Simulation summary

In the lab, CdGeO3 (diopside type, C2/c) shows a density of 5.7 g/cm³ (direct density measurement). DFT (r2SCAN) gives ilmenite-type CdGeO3 a density of 6.83 g/cm³, an energy above competing phases of 10 meV/atom and a cohesive energy of 4.33 eV/atom.
DFT (r2SCAN) predicts that triclinic LiNi(PO4)F in P-1 has a largest atomic moment of 0.95 μB, a magnetisation of 0.00 T and a lead of parallel spins over the best other order of -34 meV per magnetic atom.
GW (G0W0 from r2SCAN) gives trigonal BaSb2O6 in P-31m (start: r²SCAN) a computed band gap of 5.7 eV.
hybrid DFT (HSE06) gives BeSO4 in Cc a computed band gap of 8.8 eV.
DFT (r2SCAN) gives tetragonal LiCuMnF6 in P42nm a volume of 11 Å³/atom.
DFT (r2SCAN) gives monoclinic Ca2Fe3As4 in P2/c a volume of 19 Å³/atom.
optB86b-vdW gives triclinic Te8IBr in P1 a volume of 36 Å³/atom.
DFT-PBEsol gives HoAu2Si2 in I4/mmm a volume of 18 Å³/atom.
r2SCAN+U predicts that orthorhombic Cr2TeO6 in P21212 has a largest altermagnetic splitting of 0.14 eV, a mean altermagnetic splitting of 0.030 eV and a lead of the best altermagnetic order over the best other of 2.5 meV per magnetic atom.
r2SCAN+rVV10 gives AcTh2PS4 in P212121 a volume of 24 Å³/atom.
DFT (r2SCAN) gives hexagonal Lu5Pb3 in P63/mcm a density of 11.49 g/cm³, an energy above competing phases of -73 meV/atom, a cohesive energy of 4.35 eV/atom and a states at Fermi level of 0.49 per eV per atom.
r2SCAN, by a search for non-collinear orders predicts that CaFe4Al8 in I4/mmm has a net moment with spins free to turn of 7.74 μB per formula unit.
r2SCAN+U gives tetragonal Cs2CuMnF6 in I4/mmm a formation energy of -2.7 eV/atom.
r2SCAN+rVV10 gives SiC2F5 in P-1 a computed gap's slope with the logarithm of the volume of 0.51 eV, a gap's slope with pressure of -33.7 meV per GPa and a computed least direct gap's slope with the logarithm of the volume of 0.58 eV.
As measured, LaCrO3 (Pnma) has a density of 6.74 g/cm³ (perovskite). r2SCAN+U predicts that LaCrO3 in Pnma has a density of 6.73 g/cm³ and an energy above competing phases of -127 meV/atom.
Experiment gives GeO2 (P3121) a band gap of 6.6 eV (hexagonal, quartz type) and a density of 4.25 g/cm³ (hexagonal, 298 K). hybrid DFT (HSE06) predicts that α-quartz GeO2 in P3121 has a computed least direct gap of 5.58 eV, a density of 4.11 g/cm³ and an energy above competing phases of 11 meV/atom.